## wurtzite GaN [P63mc], N on Ga's site, charge +3, Cs symmetry
RPBE at r2SCAN's lattice results
nitrogen–nitrogen bond distance (shortest in the defect centre): 1.340 angstrom